- gaseous Zn(OH), name: hydroxozinc: binary-encounter-Bethe (BEB) theory on Hartree-Fock orbitals with an ωB97M-V threshold (remark: not checked against measurements) electron-impact ionization rate coefficient (Maxwellian electrons, kT = 2 eV) 2.2e-16 m³/s, electron-impact ionization rate coefficient (Maxwellian electrons, kT = 3 eV) 1.4e-15 m³/s, electron-impact ionization rate coefficient (Maxwellian electrons, kT = 5 eV) 7.5e-15 m³/s, electron-impact ionization rate coefficient (Maxwellian electrons, kT = 10 eV) 3.5e-14 m³/s
- gaseous OsF4, name: osmium tetrafluoride: binary-encounter-Bethe (BEB) theory on Hartree-Fock orbitals with an ωB97M-V threshold (remark: not checked against measurements; Hartree-Fock's electronic state may differ from DFT's; a ground state's spin is unsure) electron-impact ionization rate coefficient (Maxwellian electrons, kT = 2 eV) 1.6e-17 m³/s, electron-impact ionization rate coefficient (Maxwellian electrons, kT = 3 eV) 2.5e-16 m³/s, electron-impact ionization rate coefficient (Maxwellian electrons, kT = 5 eV) 3.1e-15 m³/s, electron-impact ionization rate coefficient (Maxwellian electrons, kT = 10 eV) 2.8e-14 m³/s
- gaseous Ir(Me-amd)(CO), name: carbonyl(N,N'-dimethylacetamidinato)iridium: binary-encounter-Bethe (BEB) theory on Hartree-Fock orbitals with an ωB97M-V threshold (remark: not checked against measurements; Hartree-Fock's electronic state may differ from DFT's) electron-impact ionization rate coefficient (Maxwellian electrons, kT = 2 eV) 1.3e-15 m³/s, electron-impact ionization rate coefficient (Maxwellian electrons, kT = 3 eV) 7.1e-15 m³/s, electron-impact ionization rate coefficient (Maxwellian electrons, kT = 5 eV) 3.6e-14 m³/s, electron-impact ionization rate coefficient (Maxwellian electrons, kT = 10 eV) 1.7e-13 m³/s
- gaseous SrMe2, name: dimethylstrontium: binary-encounter-Bethe (BEB) theory on Hartree-Fock orbitals with an ωB97M-V threshold (remark: not checked against measurements) electron-impact ionization rate coefficient (Maxwellian electrons, kT = 2 eV) 1.4e-15 m³/s, electron-impact ionization rate coefficient (Maxwellian electrons, kT = 3 eV) 7.3e-15 m³/s, electron-impact ionization rate coefficient (Maxwellian electrons, kT = 5 eV) 3.2e-14 m³/s, electron-impact ionization rate coefficient (Maxwellian electrons, kT = 10 eV) 1.2e-13 m³/s
- gaseous SnF3Br, name: bromotrifluorotin: binary-encounter-Bethe (BEB) theory on Hartree-Fock orbitals with an ωB97M-V threshold (remark: not checked against measurements) electron-impact ionization rate coefficient (Maxwellian electrons, kT = 2 eV) 8e-17 m³/s, electron-impact ionization rate coefficient (Maxwellian electrons, kT = 3 eV) 8.9e-16 m³/s, electron-impact ionization rate coefficient (Maxwellian electrons, kT = 5 eV) 7.5e-15 m³/s, electron-impact ionization rate coefficient (Maxwellian electrons, kT = 10 eV) 4.8e-14 m³/s
- gaseous RhI2, name: rhodium diiodide: binary-encounter-Bethe (BEB) theory on Hartree-Fock orbitals with an ωB97M-V threshold (remark: not checked against measurements; Hartree-Fock's electronic state may differ from DFT's; a ground state's spin is unsure) electron-impact ionization rate coefficient (Maxwellian electrons, kT = 2 eV) 8.2e-16 m³/s, electron-impact ionization rate coefficient (Maxwellian electrons, kT = 3 eV) 5.7e-15 m³/s, electron-impact ionization rate coefficient (Maxwellian electrons, kT = 5 eV) 3.1e-14 m³/s, electron-impact ionization rate coefficient (Maxwellian electrons, kT = 10 eV) 1.3e-13 m³/s
- gaseous GaCl(OH2), name: aquachlorogallium: binary-encounter-Bethe (BEB) theory on Hartree-Fock orbitals with an ωB97M-V threshold (remark: not checked against measurements) electron-impact ionization rate coefficient (Maxwellian electrons, kT = 2 eV) 3.1e-16 m³/s, electron-impact ionization rate coefficient (Maxwellian electrons, kT = 3 eV) 2.3e-15 m³/s, electron-impact ionization rate coefficient (Maxwellian electrons, kT = 5 eV) 1.4e-14 m³/s, electron-impact ionization rate coefficient (Maxwellian electrons, kT = 10 eV) 6.6e-14 m³/s
- gaseous Rh(NH3), name: amminerhodium: binary-encounter-Bethe (BEB) theory on Hartree-Fock orbitals with an ωB97M-V threshold (remark: not checked against measurements; Hartree-Fock's electronic state may differ from DFT's) electron-impact ionization rate coefficient (Maxwellian electrons, kT = 2 eV) 2e-15 m³/s, electron-impact ionization rate coefficient (Maxwellian electrons, kT = 3 eV) 8e-15 m³/s, electron-impact ionization rate coefficient (Maxwellian electrons, kT = 5 eV) 2.9e-14 m³/s, electron-impact ionization rate coefficient (Maxwellian electrons, kT = 10 eV) 9.5e-14 m³/s
- gaseous AlH(vinyl), name: hydrido(vinyl)aluminium: binary-encounter-Bethe (BEB) theory on Hartree-Fock orbitals with an ωB97M-V threshold (remark: not checked against measurements) electron-impact ionization rate coefficient (Maxwellian electrons, kT = 2 eV) 7.7e-16 m³/s, electron-impact ionization rate coefficient (Maxwellian electrons, kT = 3 eV) 4.1e-15 m³/s, electron-impact ionization rate coefficient (Maxwellian electrons, kT = 5 eV) 2e-14 m³/s, electron-impact ionization rate coefficient (Maxwellian electrons, kT = 10 eV) 7.9e-14 m³/s
- gaseous MoF5(SMe), name: pentafluoro(methanethiolato)molybdenum: binary-encounter-Bethe (BEB) theory on Hartree-Fock orbitals with an ωB97M-V threshold (remark: not checked against measurements; Hartree-Fock's electronic state may differ from DFT's) electron-impact ionization rate coefficient (Maxwellian electrons, kT = 2 eV) 1.2e-16 m³/s, electron-impact ionization rate coefficient (Maxwellian electrons, kT = 3 eV) 1.1e-15 m³/s, electron-impact ionization rate coefficient (Maxwellian electrons, kT = 5 eV) 9.1e-15 m³/s, electron-impact ionization rate coefficient (Maxwellian electrons, kT = 10 eV) 6.2e-14 m³/s
- gaseous ScCl3(PH3), name: trichloro(phosphine)scandium: binary-encounter-Bethe (BEB) theory on Hartree-Fock orbitals with an ωB97M-V threshold (remark: not checked against measurements; Hartree-Fock's electronic state may differ from DFT's) electron-impact ionization rate coefficient (Maxwellian electrons, kT = 2 eV) 2.7e-16 m³/s, electron-impact ionization rate coefficient (Maxwellian electrons, kT = 3 eV) 2.8e-15 m³/s, electron-impact ionization rate coefficient (Maxwellian electrons, kT = 5 eV) 2.1e-14 m³/s, electron-impact ionization rate coefficient (Maxwellian electrons, kT = 10 eV) 1.2e-13 m³/s
- gaseous MoHCl2, name: dichlorohydridomolybdenum: binary-encounter-Bethe (BEB) theory on Hartree-Fock orbitals with an ωB97M-V threshold (remark: not checked against measurements; Hartree-Fock's electronic state may differ from DFT's) electron-impact ionization rate coefficient (Maxwellian electrons, kT = 2 eV) 2.2e-16 m³/s, electron-impact ionization rate coefficient (Maxwellian electrons, kT = 3 eV) 2e-15 m³/s, electron-impact ionization rate coefficient (Maxwellian electrons, kT = 5 eV) 1.4e-14 m³/s, electron-impact ionization rate coefficient (Maxwellian electrons, kT = 10 eV) 7.8e-14 m³/s
- gaseous InCl2(OEt), name: dichloro(ethoxo)indium: binary-encounter-Bethe (BEB) theory on Hartree-Fock orbitals with an ωB97M-V threshold (remark: not checked against measurements) electron-impact ionization rate coefficient (Maxwellian electrons, kT = 2 eV) 2.7e-16 m³/s, electron-impact ionization rate coefficient (Maxwellian electrons, kT = 3 eV) 2.6e-15 m³/s, electron-impact ionization rate coefficient (Maxwellian electrons, kT = 5 eV) 1.9e-14 m³/s, electron-impact ionization rate coefficient (Maxwellian electrons, kT = 10 eV) 1e-13 m³/s
- gaseous MoO2I, name: iododioxomolybdenum: binary-encounter-Bethe (BEB) theory on Hartree-Fock orbitals with an ωB97M-V threshold (remark: not checked against measurements; Hartree-Fock's electronic state may differ from DFT's) electron-impact ionization rate coefficient (Maxwellian electrons, kT = 2 eV) 3.2e-16 m³/s, electron-impact ionization rate coefficient (Maxwellian electrons, kT = 3 eV) 2.6e-15 m³/s, electron-impact ionization rate coefficient (Maxwellian electrons, kT = 5 eV) 1.6e-14 m³/s, electron-impact ionization rate coefficient (Maxwellian electrons, kT = 10 eV) 8e-14 m³/s
- gaseous CaMe, name: methylcalcium: binary-encounter-Bethe (BEB) theory on Hartree-Fock orbitals with an ωB97M-V threshold (remark: not checked against measurements) electron-impact ionization rate coefficient (Maxwellian electrons, kT = 2 eV) 3.9e-15 m³/s, electron-impact ionization rate coefficient (Maxwellian electrons, kT = 3 eV) 1.3e-14 m³/s, electron-impact ionization rate coefficient (Maxwellian electrons, kT = 5 eV) 4.1e-14 m³/s, electron-impact ionization rate coefficient (Maxwellian electrons, kT = 10 eV) 1.1e-13 m³/s
- gaseous AlH(CF3), name: hydrido(trifluoromethyl)aluminium: binary-encounter-Bethe (BEB) theory on Hartree-Fock orbitals with an ωB97M-V threshold (remark: not checked against measurements) electron-impact ionization rate coefficient (Maxwellian electrons, kT = 2 eV) 2.7e-16 m³/s, electron-impact ionization rate coefficient (Maxwellian electrons, kT = 3 eV) 1.7e-15 m³/s, electron-impact ionization rate coefficient (Maxwellian electrons, kT = 5 eV) 9.1e-15 m³/s, electron-impact ionization rate coefficient (Maxwellian electrons, kT = 10 eV) 4.5e-14 m³/s
- gaseous GaCl2(OPh), name: dichloro(phenoxo)gallium: binary-encounter-Bethe (BEB) theory on Hartree-Fock orbitals with an ωB97M-V threshold (remark: not checked against measurements) electron-impact ionization rate coefficient (Maxwellian electrons, kT = 2 eV) 5.8e-16 m³/s, electron-impact ionization rate coefficient (Maxwellian electrons, kT = 3 eV) 4.3e-15 m³/s, electron-impact ionization rate coefficient (Maxwellian electrons, kT = 5 eV) 2.7e-14 m³/s, electron-impact ionization rate coefficient (Maxwellian electrons, kT = 10 eV) 1.4e-13 m³/s
- gaseous InMe2(NiPr2), name: (diisopropylamido)dimethylindium: binary-encounter-Bethe (BEB) theory on Hartree-Fock orbitals with an ωB97M-V threshold (remark: not checked against measurements) electron-impact ionization rate coefficient (Maxwellian electrons, kT = 2 eV) 9.7e-16 m³/s, electron-impact ionization rate coefficient (Maxwellian electrons, kT = 3 eV) 6.3e-15 m³/s, electron-impact ionization rate coefficient (Maxwellian electrons, kT = 5 eV) 3.7e-14 m³/s, electron-impact ionization rate coefficient (Maxwellian electrons, kT = 10 eV) 1.9e-13 m³/s
- gaseous MoO2(OMe), name: methoxodioxomolybdenum: binary-encounter-Bethe (BEB) theory on Hartree-Fock orbitals with an ωB97M-V threshold (remark: not checked against measurements; Hartree-Fock's electronic state may differ from DFT's) electron-impact ionization rate coefficient (Maxwellian electrons, kT = 2 eV) 1.5e-16 m³/s, electron-impact ionization rate coefficient (Maxwellian electrons, kT = 3 eV) 1.3e-15 m³/s, electron-impact ionization rate coefficient (Maxwellian electrons, kT = 5 eV) 9.7e-15 m³/s, electron-impact ionization rate coefficient (Maxwellian electrons, kT = 10 eV) 5.8e-14 m³/s
- gaseous CF2ICF2I, name: tetrafluoro-1,2-diiodoethane: binary-encounter-Bethe (BEB) theory on Hartree-Fock orbitals with an ωB97M-V threshold (remark: not checked against measurements) electron-impact ionization rate coefficient (Maxwellian electrons, kT = 2 eV) 4.3e-16 m³/s, electron-impact ionization rate coefficient (Maxwellian electrons, kT = 3 eV) 3.4e-15 m³/s, electron-impact ionization rate coefficient (Maxwellian electrons, kT = 5 eV) 2.1e-14 m³/s, electron-impact ionization rate coefficient (Maxwellian electrons, kT = 10 eV) 1.1e-13 m³/s
- gaseous BMeI2, name: diiodo(methyl)borane: binary-encounter-Bethe (BEB) theory on Hartree-Fock orbitals with an ωB97M-V threshold (remark: not checked against measurements) electron-impact ionization rate coefficient (Maxwellian electrons, kT = 2 eV) 6.7e-16 m³/s, electron-impact ionization rate coefficient (Maxwellian electrons, kT = 3 eV) 4.9e-15 m³/s, electron-impact ionization rate coefficient (Maxwellian electrons, kT = 5 eV) 2.8e-14 m³/s, electron-impact ionization rate coefficient (Maxwellian electrons, kT = 10 eV) 1.3e-13 m³/s
- gaseous Y(EtCp)3, name: tris(ethylcyclopentadienyl)yttrium: binary-encounter-Bethe (BEB) theory on Hartree-Fock orbitals with an ωB97M-V threshold (remark: not checked against measurements; Hartree-Fock's electronic state may differ from DFT's) electron-impact ionization rate coefficient (Maxwellian electrons, kT = 2 eV) 2.6e-15 m³/s, electron-impact ionization rate coefficient (Maxwellian electrons, kT = 3 eV) 1.5e-14 m³/s, electron-impact ionization rate coefficient (Maxwellian electrons, kT = 5 eV) 8e-14 m³/s, electron-impact ionization rate coefficient (Maxwellian electrons, kT = 10 eV) 3.7e-13 m³/s
- gaseous SnCl3(NHMe), name: trichloro(methylamido)tin: binary-encounter-Bethe (BEB) theory on Hartree-Fock orbitals with an ωB97M-V threshold (remark: not checked against measurements) electron-impact ionization rate coefficient (Maxwellian electrons, kT = 2 eV) 2.7e-16 m³/s, electron-impact ionization rate coefficient (Maxwellian electrons, kT = 3 eV) 2.6e-15 m³/s, electron-impact ionization rate coefficient (Maxwellian electrons, kT = 5 eV) 2e-14 m³/s, electron-impact ionization rate coefficient (Maxwellian electrons, kT = 10 eV) 1.1e-13 m³/s
- gaseous AlBr3(PMe3), name: tribromo(trimethylphosphine)aluminium: binary-encounter-Bethe (BEB) theory on Hartree-Fock orbitals with an ωB97M-V threshold (remark: not checked against measurements) electron-impact ionization rate coefficient (Maxwellian electrons, kT = 2 eV) 8.1e-16 m³/s, electron-impact ionization rate coefficient (Maxwellian electrons, kT = 3 eV) 6.5e-15 m³/s, electron-impact ionization rate coefficient (Maxwellian electrons, kT = 5 eV) 4.1e-14 m³/s, electron-impact ionization rate coefficient (Maxwellian electrons, kT = 10 eV) 2e-13 m³/s